PtPd (Imma)
functional: DFT-PBE
remark: doubtful
electronic density of states near the Fermi level (within about 0.4 eV): 1.612 states/eV per atom